DFT results

Ga on Ge's site next to S on Ge's site in diamond-cubic Ge in Fd-3m (at the measured lattice, charge 0, spin 1/2, about C3v symmetry, nucleus: Ge with 4 Ge at 2.45 Å, 6.11 Å from the atom with the most spin, mean of 6 alike) was studied in HSE06 hybrid DFT (remark: the cell is far too small for this state; sensitive to the k-mesh; the isotropic part lacks core polarization), where its isotropic ⁷³Ge hyperfine coupling a equals -17.8 MHz and its axial ⁷³Ge hyperfine coupling b (A∥ = a + 2b) equals -0.43 MHz.

Zn on Si's site in zinc-blende SiGe in F-43m (an ordered alloy, charge -1, spin 1/2, about Cs symmetry, nucleus: Ge with 4 Si at 2.40 to 2.41 Å, 3.89 Å from the atom with the most spin, mean of 2 alike) was studied in r2SCAN on HSE06 geometries (remark: probably depends on the cell's size; the isotropic part lacks core polarization), where its isotropic ⁷³Ge hyperfine coupling a equals -4.90 MHz and its axial ⁷³Ge hyperfine coupling b (A∥ = a + 2b) equals -1.91 MHz.

Within DD-PBE0 on HSE06 geometries, aluminum on the germanium site neighboring aluminum on the germanium site in rutile GeO2 (charge 0, spin 1, about Cs symmetry, nucleus: Ge with 6 O at 1.83 to 1.97 Å, 1.97 Å from the atom with the most spin) (remark: the isotropic part lacks core polarization) is found to have an isotropic ⁷³Ge hyperfine coupling a of 4.12 MHz and an axial ⁷³Ge hyperfine coupling b (A∥ = a + 2b) of 0.15 MHz.